crystal & symmetry & case & theory & result \\
\hline
Ba2Pb & Fm-3m & - & HSE06 with spin-orbit coupling & HSE06 band gap including spin–orbit coupling 0.08 eV; E_inv (HSE06, negative for inverted bands) 0.18 eV; HSE06 topologically non-trivial gap 0.00 eV \\
Hf₃GeN & Cmcm & spin-orbit: if heavy & the Boltzmann equation for a metal (on r²SCAN's electron-phonon coupling, with PBEsol's spin-orbit correction) & resistivity due to phonon scattering at 300 K, calculated with the r2SCAN functional and any correction for spin-orbit interaction 36.77 μΩ·cm; phonon-limited resistivity along the most conductive direction at 300 K 20.06 μΩ·cm; maximum-to-minimum directional resistivity ratio 3.80; electronic mean free path ℓ at T = 300 K from r²SCAN, with any spin–orbit coupling correction included 5.8 nm; electron transport relaxation time τtr at 300 K (Drude model, r2SCAN, incl. any SOC correction) 12.5 fs; electrical resistivity of a square nanowire 8 nm wide at 300 K (r2SCAN, with any SOC correction) 28.4 μΩ·cm \\
AgZnAuSiTe₄ & I4̄ & - & r²SCAN & ρ 6.40 g cm⁻³; energy above the convex hull of competing phases 40 meV atom⁻¹; crystal binding energy relative to isolated atoms 2.88 eV/atom \\
Co4Pt & I4/m & - & r²SCAN & maximum magnetic moment on an individual atom 2.04 μB; volume magnetization μ0M 1.58 T; absolute value of the spin polarization at EF 73 %; lowest energy among non-FM spin configurations, referenced to FM 102 meV per magnetic atom \\
tantalum manganese boride Ta₂MnB₂ & P4/mbm & (301) surface & r²SCAN & surface energy σ 3.32 J/m2 \\
bismuth gallium oxide BiGaO₃ & Cm & - & r²SCAN, of the electrons alone, at long wavelengths & birefringence δ 0.212; optical refractive index 2.253 \\
sodium aluminum telluride NaAlTe₂ & I4/mcm & - & r²SCAN & V/N 29.4 Å³ per atom \\
CuMgVO4(OH) & P212121 & temperature: 300 & Boltzmann equation in r²SCAN & r2SCAN average phonon linewidth-to-frequency ratio at 300 K 2.3 %; r2SCAN BTE coherent share of κ_lat at 300 K 15.97 % \\